Relaxed structures from a DFT study of interstitial H near the interface of pseudomorphic Al0.5Ga0.5N on GaN(0001)

They can include metastable forms and reference structures, such as a clean host or a free molecule. Learned potentials proposed many of the starting structures, and made any amorphous part.

A periodic cell (Al40Ga120HN160, charge -1), relaxed in r2SCAN:
321
Lattice="12.7344 0 0 0 11.0283 0 0 0 25.6158" pbc="T T T"
N 0.002 1.822 0.721
N 3.188 1.826 0.697
N 6.37 1.826 0.734
N 9.544 1.825 0.696
N 1.59 4.577 0.679
N 4.778 4.582 0.73
N 7.957 4.579 0.685
N 11.145 4.579 0.725
N -0.001 7.332 0.687
N 3.187 7.336 0.732
N 6.366 7.338 0.687
N 9.552 7.335 0.733
N 1.594 10.088 0.747
N 4.775 10.095 0.691
N 7.961 10.097 0.736
N 11.141 10.085 0.701
Ga 1.596 0.908 1.345
Ga 4.772 0.903 1.344
Ga 11.139 0.902 1.332
Ga 0.005 3.66 1.343
Ga 3.178 3.662 1.339
Ga 9.546 3.661 1.339
Ga 1.587 6.412 1.336
Ga 7.953 6.415 1.339
Ga 11.148 6.418 1.349
Ga 6.362 9.174 1.341
Ga 12.729 9.166 1.347
Ga 7.963 0.909 1.356
Ga 6.373 3.665 1.351
Ga 4.782 6.421 1.351
Ga 3.192 9.176 1.356
Ga 9.554 9.175 1.356
N 1.594 0.911 3.304
N 4.774 0.908 3.303
N 7.96 0.91 3.31
N 11.141 0.908 3.296
N 0.002 3.667 3.302
N 3.182 3.667 3.299
N 6.369 3.668 3.307
N 9.549 3.667 3.299
N 1.59 6.422 3.297
N 4.778 6.425 3.306
N 7.957 6.422 3.299
N 11.144 6.424 3.305
N 3.188 9.181 3.31
N 6.365 9.18 3.3
N 9.551 9.181 3.31
N 12.732 9.177 3.305
Ga -0.001 1.828 3.929
Ga 3.184 1.83 3.934
Ga 6.366 1.829 3.935
Ga 9.553 1.83 3.934
Ga 1.591 4.586 3.935
Ga 4.774 4.586 3.933
Ga 7.96 4.587 3.936
Ga 11.143 4.585 3.931
Ga 0.001 7.342 3.937
Ga 3.183 7.342 3.933
Ga 6.368 7.344 3.936
Ga 9.55 7.341 3.933
Ga 1.592 10.1 3.931
Ga 4.777 10.101 3.939
Ga 7.957 10.1 3.935
Ga 11.143 10.101 3.935
N -0.001 1.834 5.888
N 3.183 1.835 5.891
N 6.366 1.835 5.891
N 9.55 1.835 5.891
N 1.591 4.591 5.891
N 4.775 4.591 5.89
N 7.959 4.592 5.892
N 11.142 4.591 5.889
N 0 7.348 5.893
N 3.183 7.348 5.89
N 6.367 7.349 5.891
N 9.55 7.348 5.89
N 1.592 10.106 5.889
N 4.776 10.106 5.894
N 7.958 10.105 5.892
N 11.142 10.107 5.891
Ga 1.59 0.916 6.523
Ga 4.775 0.916 6.525
Ga 7.958 0.916 6.525
Ga 11.143 0.916 6.524
Ga -0.001 3.672 6.524
Ga 3.183 3.673 6.524
Ga 6.366 3.673 6.524
Ga 9.551 3.673 6.524
Ga 1.592 6.43 6.524
Ga 4.775 6.43 6.524
Ga 7.958 6.431 6.524
Ga 11.141 6.429 6.524
Ga 0 9.189 6.522
Ga 3.182 9.188 6.524
Ga 6.367 9.187 6.527
Ga 9.55 9.188 6.524
N 1.59 0.921 8.479
N 4.775 0.921 8.479
N 7.957 0.921 8.481
N 11.142 0.922 8.477
N 3.183 3.678 8.478
N 6.366 3.677 8.479
N 9.549 3.678 8.478
N 12.733 3.678 8.48
N 1.592 6.436 8.477
N 4.775 6.436 8.479
N 7.957 6.436 8.477
N 11.14 6.436 8.479
N -0.001 9.196 8.476
N 3.182 9.194 8.48
N 6.366 9.193 8.48
N 9.549 9.194 8.48
Ga 3.183 1.839 9.113
Ga 6.365 1.84 9.118
Ga 9.551 1.84 9.113
Ga 12.732 1.84 9.117
Ga 1.592 4.599 9.112
Ga 4.774 4.598 9.114
Ga 7.958 4.599 9.111
Ga 11.14 4.597 9.115
Ga 0 7.358 9.107
Ga 3.183 7.356 9.114
Ga 6.367 7.356 9.115
Ga 9.547 7.356 9.114
Ga 1.589 10.113 9.118
Ga 4.776 10.113 9.116
Ga 7.957 10.112 9.118
Ga 11.143 10.114 9.115
N 3.184 1.843 11.064
N 6.363 1.844 11.074
N 9.552 1.843 11.064
N 12.73 1.845 11.072
N 1.594 4.606 11.065
N 4.774 4.603 11.067
N 7.956 4.606 11.062
N 11.136 4.603 11.07
N 0.001 7.367 11.055
N 3.184 7.363 11.068
N 6.368 7.362 11.067
N 9.543 7.363 11.068
N 1.588 10.118 11.073
N 4.777 10.119 11.069
N 7.954 10.117 11.074
N 11.143 10.121 11.067
Ga 1.59 0.93 11.709
Ga 4.771 0.926 11.717
Ga 7.959 0.928 11.707
Ga 11.14 0.928 11.719
Ga -0.001 3.686 11.699
Ga 3.186 3.679 11.702
Ga 6.367 3.685 11.703
Ga 9.541 3.68 11.704
Ga 1.589 6.449 11.7
Ga 4.775 6.443 11.703
Ga 7.955 6.441 11.713
Ga 11.142 6.45 11.69
Ga 3.183 9.202 11.706
Ga 6.364 9.198 11.716
Ga 9.55 9.202 11.705
Ga 12.731 9.2 11.715
N 11.172 6.481 13.632
N 4.741 0.914 13.681
N 7.989 0.95 13.657
N 11.114 0.917 13.683
N 1.617 0.954 13.659
N 0.03 3.716 13.65
N 3.163 3.664 13.658
N 6.396 3.705 13.652
N 9.505 3.663 13.66
N 1.562 6.444 13.655
N 7.926 6.427 13.675
N 4.807 6.464 13.652
N 3.215 9.227 13.654
N 6.334 9.185 13.68
N 9.58 9.227 13.654
N 12.701 9.188 13.676
Al 1.613 4.624 14.215
Ga 11.118 4.624 14.23
Al 9.551 1.849 14.268
Ga 0 1.861 14.294
Al 3.179 1.851 14.269
Ga 6.366 1.851 14.28
Ga 4.776 4.608 14.274
Al 7.954 4.606 14.261
Al 0 7.368 14.259
Ga 3.185 7.371 14.275
Al 6.366 7.365 14.264
Ga 9.55 7.371 14.273
Ga 1.589 10.125 14.283
Al 4.775 10.124 14.267
Ga 7.958 10.124 14.281
Al 11.143 10.124 14.27
N 1.611 4.626 16.081
N 3.142 1.832 16.165
N 9.521 1.83 16.162
N 6.394 1.867 16.236
N 4.809 4.625 16.23
N 7.919 4.588 16.153
N 11.121 4.66 16.158
N 6.335 7.349 16.157
N 12.702 7.346 16.154
N 3.223 7.394 16.226
N 9.571 7.393 16.223
N 1.616 10.144 16.235
N 4.745 10.11 16.159
N 7.984 10.144 16.236
N 11.111 10.105 16.159
N 0.027 1.92 16.264
Al 0.004 3.812 16.672
Al 1.583 0.94 16.837
Ga 4.76 0.931 16.817
Al 7.965 0.938 16.81
Ga 11.143 0.931 16.842
Ga 3.17 3.689 16.793
Al 6.37 3.69 16.8
Ga 9.545 3.685 16.792
Al 4.781 6.45 16.799
Ga 7.951 6.44 16.803
Ga 1.592 6.451 16.812
Al 11.139 6.461 16.802
Al 3.191 9.213 16.804
Ga 6.358 9.2 16.811
Al 9.551 9.21 16.804
Ga 12.724 9.198 16.814
N 0.048 4.327 18.436
N 1.66 0.851 18.715
N 7.988 0.957 18.703
N 6.402 3.699 18.693
N 4.827 6.451 18.692
N 11.123 6.545 18.694
N 3.259 9.219 18.693
N 9.544 9.2 18.695
N 11.041 0.786 18.776
N 4.741 0.92 18.777
H 0.051 3.291 18.845
N 3.135 3.671 18.757
N 9.531 3.662 18.756
N 7.915 6.406 18.763
N 1.631 6.53 18.772
N 6.336 9.179 18.772
N 12.7 9.168 18.773
Al 3.144 1.831 19.346
Ga 6.372 1.849 19.338
Al 9.57 1.825 19.343
Ga 4.784 4.597 19.33
Al 7.955 4.586 19.329
Al 1.636 4.718 19.316
Ga 11.116 4.692 19.318
Ga 3.243 7.396 19.347
Al 6.365 7.35 19.335
Ga 9.52 7.375 19.345
Al 12.732 7.356 19.327
Al 11.107 10.048 19.347
Ga 1.621 10.069 19.348
Al 4.778 10.125 19.34
Ga 7.963 10.131 19.339
Ga 12.71 1.678 19.479
N 3.137 1.796 21.244
N 9.517 1.795 21.241
N 1.55 4.558 21.205
N 7.924 4.556 21.226
N 6.333 7.318 21.231
N 12.698 7.31 21.228
N 11.093 10.038 21.245
N 4.742 10.079 21.237
N 6.397 1.846 21.305
N 4.805 4.596 21.297
N 11.178 4.594 21.282
N 9.571 7.348 21.312
N 3.23 7.353 21.315
N 1.636 10.079 21.318
N 7.988 10.116 21.308
N 0.026 1.72 21.479
Al 0.003 3.607 21.825
Ga 11.104 0.85 21.92
Al 1.615 0.858 21.924
Ga 4.766 0.905 21.87
Al 7.96 0.91 21.872
Ga 3.164 3.652 21.859
Al 6.371 3.664 21.867
Ga 9.55 3.65 21.859
Ga 1.582 6.411 21.863
Al 4.785 6.417 21.872
Ga 7.947 6.407 21.869
Al 11.148 6.415 21.866
Al 3.2 9.167 21.884
Ga 6.359 9.173 21.869
Al 9.543 9.164 21.882
Ga 12.725 9.161 21.876
N 0.037 3.675 23.746
N 1.657 0.9 23.814
N 4.747 0.883 23.834
N 7.991 0.923 23.771
N 3.149 3.637 23.826
N 9.517 3.637 23.826
N 6.404 3.681 23.765
N 1.559 6.394 23.827
N 4.816 6.433 23.769
N 7.922 6.393 23.832
N 11.178 6.434 23.764
N 12.699 9.148 23.841
N 3.228 9.187 23.779
N 6.334 9.152 23.833
N 9.581 9.187 23.778
N 11.084 0.863 23.876
Ga 0.007 1.812 24.367
Al 3.192 1.819 24.415
Ga 6.373 1.826 24.395
Al 9.54 1.819 24.414
Al 1.584 4.571 24.391
Ga 4.779 4.579 24.391
Al 7.958 4.575 24.4
Ga 11.155 4.573 24.382
Ga 3.192 7.331 24.393
Al 6.366 7.333 24.403
Ga 9.555 7.331 24.394
Al 12.732 7.328 24.402
Ga 1.602 10.079 24.413
Al 4.776 10.092 24.407
Ga 7.963 10.096 24.398
Al 11.135 10.078 24.421

A periodic cell (Al40Ga120HN160, net moment 1 μB), relaxed in r2SCAN:
321
Lattice="12.7344 0 0 0 11.0283 0 0 0 25.6158" pbc="T T T"
N 0.003 1.839 0.726
N 3.183 1.837 0.68
N 6.37 1.839 0.726
N 9.55 1.837 0.681
N 1.591 4.594 0.68
N 4.779 4.596 0.726
N 7.959 4.595 0.681
N 11.145 4.596 0.726
N 0 7.351 0.681
N 3.187 7.353 0.727
N 6.367 7.352 0.68
N 9.554 7.354 0.726
N 1.595 10.11 0.726
N 4.775 10.108 0.681
N 7.962 10.111 0.726
N 11.142 10.108 0.681
Ga 1.598 0.922 1.348
Ga 4.771 0.916 1.336
Ga 7.965 0.922 1.349
Ga 11.138 0.916 1.336
Ga 0.006 3.679 1.348
Ga 3.18 3.673 1.336
Ga 6.374 3.679 1.349
Ga 9.547 3.673 1.337
Ga 1.588 6.43 1.337
Ga 4.782 6.437 1.349
Ga 7.955 6.431 1.337
Ga 11.149 6.436 1.349
Ga 3.19 9.194 1.349
Ga 6.363 9.187 1.336
Ga 9.557 9.194 1.349
Ga 12.73 9.187 1.337
N 1.595 0.92 3.302
N 4.775 0.918 3.295
N 7.962 0.92 3.303
N 11.142 0.918 3.295
N 0.003 3.677 3.302
N 3.183 3.675 3.295
N 6.37 3.677 3.302
N 9.55 3.675 3.295
N 1.591 6.432 3.295
N 4.779 6.434 3.302
N 7.958 6.432 3.295
N 11.145 6.434 3.302
N -0.001 9.189 3.295
N 3.187 9.191 3.302
N 6.367 9.189 3.295
N 9.554 9.191 3.302
Ga 0 1.838 3.93
Ga 3.186 1.839 3.934
Ga 6.367 1.838 3.93
Ga 9.553 1.839 3.934
Ga 1.594 4.596 3.934
Ga 4.776 4.595 3.93
Ga 7.961 4.596 3.934
Ga 11.143 4.595 3.93
Ga 0.002 7.353 3.934
Ga 3.184 7.352 3.93
Ga 6.369 7.353 3.934
Ga 9.551 7.352 3.931
Ga 1.592 10.109 3.93
Ga 4.778 10.11 3.934
Ga 7.959 10.109 3.931
Ga 11.145 10.11 3.934
N 0.001 1.838 5.888
N 3.185 1.838 5.89
N 6.368 1.838 5.888
N 9.552 1.838 5.89
N 1.593 4.595 5.89
N 4.776 4.595 5.888
N 7.96 4.596 5.89
N 11.143 4.595 5.888
N 0.001 7.352 5.89
N 3.185 7.352 5.888
N 6.369 7.352 5.89
N 9.551 7.352 5.888
N 1.593 10.109 5.888
N 4.777 10.109 5.89
N 7.96 10.109 5.888
N 11.144 10.109 5.89
Ga 1.592 0.919 6.522
Ga 4.777 0.919 6.523
Ga 7.96 0.919 6.522
Ga 11.144 0.919 6.523
Ga 0 3.676 6.522
Ga 3.185 3.676 6.522
Ga 6.368 3.676 6.522
Ga 9.552 3.676 6.523
Ga 1.593 6.434 6.523
Ga 4.776 6.433 6.523
Ga 7.96 6.433 6.523
Ga 11.143 6.433 6.522
Ga 0.001 9.191 6.522
Ga 3.184 9.19 6.522
Ga 6.369 9.19 6.523
Ga 9.551 9.19 6.523
N 1.592 0.919 8.48
N 4.777 0.919 8.478
N 7.959 0.918 8.48
N 11.143 0.919 8.478
N 0 3.676 8.48
N 3.185 3.676 8.478
N 6.368 3.676 8.48
N 9.551 3.676 8.478
N 1.593 6.434 8.478
N 4.776 6.433 8.48
N 7.96 6.433 8.479
N 11.143 6.433 8.48
N 0.001 9.19 8.477
N 3.184 9.19 8.479
N 6.368 9.19 8.478
N 9.551 9.189 8.481
Ga -0.001 1.837 9.113
Ga 3.186 1.839 9.11
Ga 6.367 1.838 9.114
Ga 9.552 1.839 9.111
Ga 1.594 4.596 9.111
Ga 4.776 4.595 9.114
Ga 7.961 4.596 9.113
Ga 11.142 4.595 9.114
Ga 0.001 7.353 9.111
Ga 3.184 7.352 9.114
Ga 6.369 7.353 9.113
Ga 9.55 7.351 9.115
Ga 1.591 10.108 9.113
Ga 4.777 10.109 9.111
Ga 7.959 10.108 9.115
Ga 11.144 10.109 9.111
N 3.187 1.839 11.065
N 6.367 1.837 11.071
N 9.552 1.84 11.066
N 12.732 1.836 11.071
N 1.595 4.597 11.066
N 4.775 4.594 11.072
N 7.962 4.596 11.068
N 11.14 4.594 11.072
N 9.549 7.35 11.074
N 0.002 7.354 11.066
N 3.183 7.352 11.072
N 6.37 7.353 11.068
N 1.59 10.107 11.071
N 4.779 10.109 11.066
N 7.957 10.107 11.073
N 11.145 10.109 11.066
Ga 1.594 0.919 11.696
Ga 4.776 0.917 11.707
Ga 7.961 0.919 11.7
Ga 11.139 0.916 11.706
Ga 0.002 3.678 11.696
Ga 3.183 3.675 11.707
Ga 6.369 3.677 11.701
Ga 9.55 3.675 11.712
Ga 1.591 6.435 11.707
Ga 4.777 6.434 11.701
Ga 7.958 6.431 11.712
Ga 11.145 6.434 11.702
Ga -0.001 9.19 11.711
Ga 3.185 9.192 11.701
Ga 6.366 9.188 11.711
Ga 9.552 9.19 11.701
N 1.625 0.938 13.648
N 0.033 3.695 13.648
N 4.75 0.898 13.671
N 7.991 0.936 13.653
N 11.106 0.898 13.67
N 3.154 3.659 13.672
N 6.4 3.694 13.655
N 9.522 3.658 13.679
N 1.562 6.421 13.671
N 7.929 6.414 13.679
N 4.808 6.452 13.655
N 11.176 6.451 13.656
N 3.216 9.211 13.655
N 6.337 9.171 13.678
N 9.582 9.207 13.654
N 12.704 9.175 13.678
Al 3.189 1.836 14.246
Al 1.594 4.601 14.247
Ga 6.37 1.838 14.271
Al 9.55 1.838 14.259
Ga 12.731 1.836 14.254
Ga 4.777 4.596 14.272
Al 7.961 4.594 14.261
Ga 11.148 4.594 14.275
Al 0.002 7.355 14.259
Ga 3.186 7.355 14.271
Al 6.369 7.351 14.26
Ga 9.553 7.351 14.273
Ga 1.594 10.114 14.275
Al 4.778 10.109 14.259
Ga 7.961 10.109 14.272
Al 11.142 10.108 14.259
N 3.175 1.807 16.134
N 1.561 4.604 16.134
N 0.001 1.839 16.204
N 9.514 1.819 16.155
N 6.401 1.855 16.23
N 4.806 4.612 16.232
N 7.929 4.575 16.156
N 11.181 4.608 16.235
N 6.336 7.331 16.156
N 12.701 7.339 16.156
N 3.216 7.375 16.231
N 9.582 7.366 16.232
N 1.623 10.136 16.235
N 4.747 10.088 16.155
N 7.99 10.125 16.231
N 11.106 10.086 16.155
Al 1.596 0.943 16.797
Ga 4.776 0.911 16.798
Al 7.963 0.921 16.796
Ga 11.124 0.908 16.797
Al 0.023 3.668 16.797
Ga 3.17 3.668 16.796
Al 6.373 3.678 16.796
Ga 9.548 3.671 16.8
Ga 1.585 6.439 16.798
Al 4.78 6.437 16.796
Ga 7.953 6.426 16.801
Al 11.151 6.434 16.796
Al 3.189 9.198 16.796
Ga 6.361 9.183 16.801
Al 9.555 9.189 16.796
Ga 12.728 9.191 16.8
H 1.562 2.74 17.615
N 1.626 0.922 18.711
N 7.994 0.939 18.691
N 0.02 3.704 18.711
N 6.406 3.696 18.691
N 4.814 6.456 18.691
N 11.176 6.455 18.692
N 3.221 9.208 18.692
N 9.585 9.211 18.691
N 4.745 0.9 18.761
N 11.109 0.899 18.76
N 3.17 3.667 18.779
N 9.517 3.657 18.761
N 1.561 6.415 18.761
N 7.928 6.415 18.762
N 6.337 9.173 18.761
N 12.701 9.168 18.762
Ga -0.001 1.837 19.345
Al 3.186 1.834 19.34
Ga 6.376 1.843 19.332
Al 9.545 1.835 19.331
Al 1.59 4.598 19.34
Ga 4.797 4.607 19.338
Al 7.955 4.593 19.331
Ga 11.136 4.607 19.339
Al 12.729 7.348 19.331
Ga 3.194 7.355 19.332
Al 6.365 7.352 19.331
Ga 9.558 7.359 19.332
Ga 1.6 10.096 19.339
Al 4.772 10.106 19.331
Ga 7.967 10.114 19.331
Al 11.138 10.105 19.331
N 3.15 1.817 21.229
N 9.516 1.818 21.224
N 1.558 4.576 21.229
N 7.925 4.575 21.224
N 6.333 7.332 21.224
N 12.699 7.331 21.224
N 4.741 10.089 21.224
N 11.108 10.088 21.224
N 0.03 1.855 21.301
N 6.4 1.857 21.294
N 4.812 4.615 21.299
N 11.172 4.615 21.299
N 3.217 7.37 21.294
N 9.583 7.371 21.294
N 1.624 10.123 21.299
N 7.991 10.128 21.294
Al 1.597 0.92 21.866
Ga 4.769 0.913 21.866
Al 7.964 0.922 21.864
Ga 11.132 0.912 21.867
Al 0.004 3.68 21.866
Ga 3.178 3.672 21.865
Al 6.374 3.679 21.867
Ga 9.541 3.67 21.866
Ga 1.584 6.43 21.866
Al 4.782 6.437 21.867
Ga 7.951 6.428 21.863
Al 11.147 6.437 21.867
Al 3.191 9.191 21.867
Ga 6.36 9.185 21.863
Al 9.555 9.193 21.865
Ga 12.725 9.184 21.866
N 1.629 0.94 23.76
N 4.743 0.899 23.823
N 7.996 0.94 23.759
N 11.108 0.899 23.824
N 0.037 3.697 23.761
N 3.151 3.657 23.823
N 6.405 3.697 23.761
N 9.517 3.656 23.824
N 1.559 6.414 23.824
N 7.926 6.413 23.822
N 4.813 6.455 23.761
N 11.18 6.455 23.761
N 3.222 9.211 23.761
N 6.334 9.171 23.822
N 9.588 9.211 23.759
N 12.7 9.17 23.824
Ga 0.006 1.841 24.39
Al 3.182 1.837 24.398
Ga 6.374 1.841 24.391
Al 9.549 1.836 24.399
Al 1.59 4.594 24.398
Ga 4.782 4.598 24.39
Al 7.957 4.594 24.399
Ga 11.148 4.598 24.391
Ga 3.19 7.355 24.392
Al 6.366 7.351 24.398
Ga 9.557 7.356 24.39
Al 12.733 7.351 24.399
Ga 1.598 10.112 24.39
Al 4.774 10.108 24.399
Ga 7.965 10.113 24.39
Al 11.14 10.107 24.399

A periodic cell (Al40Ga120HN160, charge +1), relaxed in r2SCAN:
321
Lattice="12.7344 0 0 0 11.0283 0 0 0 25.6158" pbc="T T T"
N 0.006 1.837 0.728
N 3.186 1.836 0.682
N 6.373 1.837 0.724
N 9.553 1.836 0.682
N 1.595 4.592 0.681
N 4.782 4.594 0.725
N 7.963 4.592 0.678
N 11.149 4.594 0.726
N 0.002 7.349 0.681
N 6.371 7.349 0.678
N 3.191 7.352 0.727
N 9.558 7.35 0.724
N 1.598 10.108 0.728
N 4.778 10.107 0.679
N 7.966 10.108 0.724
N 11.145 10.105 0.683
Ga 4.775 0.914 1.341
Ga 11.14 0.913 1.342
Ga 3.184 3.672 1.341
Ga 9.549 3.671 1.343
Ga 1.591 6.429 1.341
Ga 7.958 6.428 1.339
Ga -0.001 9.185 1.343
Ga 6.366 9.185 1.339
Ga 1.602 0.92 1.354
Ga 7.967 0.919 1.353
Ga 0.011 3.677 1.355
Ga 6.378 3.677 1.352
Ga 4.787 6.435 1.353
Ga 11.152 6.434 1.354
Ga 3.195 9.192 1.354
Ga 9.559 9.19 1.353
N 1.597 0.919 3.304
N 4.777 0.917 3.296
N 7.964 0.918 3.303
N 11.144 0.916 3.297
N 0.006 3.676 3.304
N 3.186 3.674 3.296
N 6.373 3.676 3.302
N 9.553 3.674 3.296
N 1.594 6.431 3.296
N 4.781 6.433 3.303
N 7.961 6.43 3.295
N 11.148 6.432 3.304
N 0.002 9.188 3.297
N 3.189 9.19 3.304
N 6.369 9.188 3.294
N 9.556 9.189 3.303
Ga 0.003 1.836 3.934
Ga 3.188 1.837 3.937
Ga 6.37 1.836 3.933
Ga 9.555 1.837 3.937
Ga 1.597 4.594 3.937
Ga 4.779 4.593 3.933
Ga 7.963 4.594 3.936
Ga 11.145 4.593 3.934
Ga 9.553 7.35 3.933
Ga 0.005 7.351 3.937
Ga 3.187 7.35 3.933
Ga 6.372 7.352 3.936
Ga 1.595 10.107 3.934
Ga 4.78 10.108 3.936
Ga 7.961 10.107 3.933
Ga 11.147 10.108 3.937
N 0.003 1.837 5.89
N 3.187 1.837 5.891
N 6.37 1.837 5.889
N 9.554 1.837 5.891
N 1.595 4.594 5.892
N 4.778 4.594 5.889
N 7.962 4.594 5.891
N 11.145 4.594 5.89
N 0.003 7.351 5.892
N 3.186 7.351 5.889
N 6.371 7.352 5.89
N 9.553 7.351 5.889
N 1.595 10.108 5.89
N 4.779 10.108 5.891
N 7.961 10.108 5.889
N 11.146 10.109 5.891
Ga 1.594 0.918 6.523
Ga 4.779 0.918 6.522
Ga 7.961 0.918 6.522
Ga 11.146 0.918 6.523
Ga 0.002 3.675 6.523
Ga 3.187 3.676 6.523
Ga 6.369 3.675 6.522
Ga 9.554 3.675 6.523
Ga 1.595 6.433 6.523
Ga 4.778 6.432 6.522
Ga 7.962 6.433 6.522
Ga 11.145 6.432 6.523
Ga 0.003 9.19 6.522
Ga 3.186 9.189 6.522
Ga 6.37 9.19 6.522
Ga 9.553 9.189 6.522
N 1.593 0.919 8.482
N 4.777 0.919 8.479
N 7.96 0.918 8.481
N 11.145 0.919 8.48
N 0.002 3.676 8.483
N 3.185 3.676 8.48
N 6.369 3.675 8.481
N 9.553 3.676 8.48
N 1.594 6.433 8.48
N 4.777 6.433 8.481
N 7.961 6.433 8.479
N 11.144 6.433 8.482
N 0.002 9.19 8.479
N 3.185 9.19 8.481
N 6.369 9.19 8.479
N 9.552 9.19 8.481
Ga 0.001 1.837 9.112
Ga 3.187 1.838 9.108
Ga 6.367 1.837 9.111
Ga 9.553 1.838 9.107
Ga 1.595 4.596 9.109
Ga 4.777 4.595 9.11
Ga 7.961 4.596 9.108
Ga 11.143 4.594 9.111
Ga 0.003 7.353 9.107
Ga 3.185 7.352 9.11
Ga 6.37 7.353 9.108
Ga 9.551 7.352 9.11
Ga 1.593 10.108 9.111
Ga 4.779 10.11 9.109
Ga 7.959 10.108 9.111
Ga 11.145 10.109 9.108
N 3.187 1.839 11.066
N 6.365 1.837 11.072
N 9.552 1.838 11.066
N 12.733 1.837 11.075
N 1.595 4.597 11.07
N 4.775 4.595 11.072
N 7.961 4.597 11.066
N 11.141 4.594 11.075
N 0.003 7.355 11.066
N 3.184 7.352 11.072
N 6.371 7.354 11.067
N 9.548 7.351 11.072
N 1.591 10.108 11.072
N 4.779 10.111 11.067
N 7.957 10.108 11.072
N 11.145 10.11 11.067
Ga 1.596 0.919 11.692
Ga 4.774 0.918 11.705
Ga 7.959 0.919 11.693
Ga 11.139 0.916 11.701
Ga 0.003 3.678 11.692
Ga 3.185 3.674 11.701
Ga 6.369 3.677 11.693
Ga 9.546 3.674 11.699
Ga 1.592 6.436 11.7
Ga 4.779 6.435 11.693
Ga 7.957 6.432 11.704
Ga 11.145 6.438 11.689
Ga -0.001 9.19 11.703
Ga 3.187 9.192 11.694
Ga 6.366 9.189 11.705
Ga 9.552 9.191 11.693
N 11.175 6.457 13.649
N 1.625 0.937 13.652
N 4.744 0.903 13.677
N 7.989 0.937 13.651
N 11.109 0.899 13.674
N 0.031 3.697 13.659
N 3.156 3.659 13.674
N 6.399 3.694 13.651
N 9.516 3.657 13.673
N 1.563 6.421 13.671
N 7.929 6.416 13.676
N 4.809 6.453 13.652
N 3.217 9.211 13.652
N 6.336 9.173 13.676
N 9.582 9.209 13.652
N 12.704 9.174 13.675
Ga 0 1.831 14.245
Al 9.548 1.836 14.246
Al 1.602 4.604 14.234
Al 7.956 4.596 14.248
Ga 11.132 4.603 14.237
Al 0.003 7.355 14.247
Al 11.142 10.107 14.248
Al 3.185 1.84 14.251
Ga 6.367 1.839 14.262
Ga 4.78 4.598 14.259
Ga 3.189 7.356 14.26
Al 6.369 7.354 14.251
Ga 9.55 7.355 14.26
Ga 1.595 10.109 14.26
Al 4.778 10.112 14.251
Ga 7.959 10.11 14.262
N 9.516 1.817 16.149
N 1.564 4.587 16.135
N 7.925 4.576 16.15
N 3.146 1.823 16.156
N 0.024 1.859 16.217
N 6.395 1.855 16.226
N 4.807 4.615 16.226
N 11.155 4.622 16.214
N 6.338 7.334 16.151
N 12.704 7.334 16.15
N 3.217 7.373 16.225
N 9.582 7.369 16.226
N 1.621 10.127 16.227
N 4.744 10.094 16.151
N 7.989 10.126 16.226
N 11.11 10.09 16.15
Al 12.718 3.7 16.663
Al 1.592 0.917 16.776
Ga 4.767 0.916 16.792
Al 7.958 0.918 16.786
Ga 11.13 0.911 16.777
Ga 3.185 3.68 16.78
Al 6.371 3.676 16.784
Ga 9.534 3.667 16.773
Ga 1.591 6.439 16.783
Al 4.784 6.439 16.787
Ga 7.951 6.429 16.788
Al 11.148 6.442 16.774
Al 3.192 9.197 16.784
Ga 6.36 9.187 16.791
Al 9.552 9.191 16.783
Ga 12.726 9.188 16.789
H 0.986 3.064 18.381
N 0.165 3.648 18.619
N 7.99 0.935 18.683
N 11.084 0.875 18.749
N 1.608 0.953 18.688
N 9.535 3.646 18.746
N 6.408 3.691 18.682
N 11.2 6.431 18.678
N 4.817 6.455 18.684
N 3.225 9.222 18.681
N 9.583 9.195 18.681
N 4.739 0.905 18.755
N 3.147 3.667 18.756
N 1.576 6.447 18.752
N 7.934 6.406 18.753
N 6.336 9.17 18.754
N 12.701 9.173 18.754
Al 3.186 1.836 19.337
Ga 6.373 1.839 19.328
Al 9.531 1.82 19.331
Ga 4.8 4.603 19.327
Al 7.949 4.589 19.324
Al 6.37 7.35 19.325
Al 0.008 7.359 19.33
Ga 3.215 7.379 19.33
Ga 9.553 7.353 19.327
Ga 1.608 10.103 19.328
Al 4.778 10.112 19.327
Ga 7.964 10.108 19.328
Al 11.125 10.078 19.328
Ga 12.683 1.69 19.409
Ga 11.066 4.638 19.357
Al 1.669 4.688 19.377
N 3.149 1.819 21.223
N 9.518 1.812 21.218
N 1.566 4.584 21.233
N 7.935 4.568 21.213
N 6.34 7.328 21.216
N 12.707 7.332 21.218
N 4.745 10.089 21.217
N 11.109 10.085 21.218
N 0.027 1.845 21.313
N 6.402 1.854 21.287
N 4.814 4.612 21.286
N 11.194 4.601 21.272
N 3.223 7.373 21.289
N 9.593 7.361 21.283
N 1.627 10.128 21.286
N 7.996 10.122 21.287
Al 1.611 0.913 21.88
Ga 4.773 0.911 21.867
Al 7.962 0.915 21.866
Ga 11.116 0.898 21.891
Al 0.02 3.676 21.873
Ga 3.191 3.668 21.875
Al 6.378 3.675 21.864
Ga 9.54 3.658 21.872
Ga 1.592 6.445 21.882
Al 4.789 6.436 21.865
Ga 7.955 6.424 21.864
Al 11.159 6.441 21.868
Al 3.197 9.195 21.867
Ga 6.362 9.182 21.863
Al 9.557 9.186 21.866
Ga 12.729 9.186 21.868
N 1.632 0.938 23.763
N 4.745 0.898 23.819
N 8 0.937 23.756
N 11.11 0.894 23.831
N 0.042 3.694 23.756
N 3.155 3.655 23.822
N 6.41 3.695 23.754
N 9.525 3.654 23.817
N 1.564 6.414 23.826
N 7.931 6.41 23.816
N 11.186 6.447 23.753
N 4.817 6.452 23.755
N 3.224 9.211 23.757
N 6.337 9.168 23.817
N 9.592 9.206 23.755
N 12.704 9.168 23.82
Ga 0.01 1.837 24.401
Al 3.187 1.834 24.406
Ga 6.377 1.839 24.394
Al 9.548 1.833 24.408
Al 1.596 4.593 24.405
Ga 4.789 4.598 24.396
Al 7.961 4.592 24.401
Ga 11.154 4.595 24.4
Al 0.002 7.349 24.405
Al 6.37 7.349 24.399
Ga 3.198 7.356 24.398
Ga 9.56 7.351 24.394
Ga 1.602 10.108 24.399
Al 4.778 10.106 24.401
Ga 7.968 10.108 24.393
Al 11.143 10.1 24.407
